Computed values

We ran r2SCAN meta-GGA on polar orthorhombic (Pca21) Hf0.5Zr0.5O2 ((111) film at -3% biaxial strain, one quasi-random Hf16Zr16O64 cell) (remark: not checked against measurements) and found that its lattice parameter a is 5.193 angstrom, its b-axis length is 5.002 angstrom and its lattice constant c is 5.033 angstrom. We ran HSE06 hybrid DFT on wurtzite AlN with Y on 16.7% of the cation sites, with the dopants confined to every second basal plane (stress-free, Al40Y8N48 cell) (remark: not checked against measurements) and found that its lattice parameter a is 3.225 angstrom and its lattice constant c is 5.091 angstrom. We ran r²SCAN+rVV10 on polar orthorhombic (Pca21) HfO2 with Y on 3.12% of the cation sites, Sc on 3.12% of the cation sites and compensating vacancies on 1.56% of the O sites (stress-free, one quasi-random Hf30YScO63 cell) (remark: not checked against measurements) and found that its lattice parameter a is 5.234 angstrom, its b-axis length is 5.029 angstrom and its lattice constant c is 5.066 angstrom. When rutile-phase TiO2 containing 1 Al and 1 Ta in place of Ti atoms per 8 formula units (lowest arrangement found, (101) film clamped to the lattice of SnO2, space group P1, the ideal rutile cell's axes) is calculated with r²SCAN+rVV10 (remark: not checked against measurements; for one orientation of the dopants), the lattice parameter a is 4.734 angstrom, the cell length b is 4.747 angstrom, the lattice parameter c is 2.937 angstrom, the cell volume divided by the number of formula units is 32.93 Å3 and the maximum deviation from 90° of the angles between lattice vectors is 3.6 degrees.